First-principles data

formula	symmetry	case	method	result
Hf2NiSi2	Immm	in the Hf2PdSi2 lattice	GGA-PBEsol	electronic density of states near the Fermi level (within about 0.2 eV) 0.712 states/eV per atom
Na2AgP	Cmcm	-	GW (G₀W₀@r²SCAN)	computed minimum direct band gap 1.205 eV
WRu2Si	P4/mmm	-	r²SCAN	lattice constant a 2.858 Å; unit-cell edge length c 6.618 Å; mass density 12.72 g/cm³; average nearest-neighbor distance ⟨d_NN⟩ 2.549 Å
SrCoO2	P3121	-	rev-vdW-DF2	magnetization M 0.75 μB per atom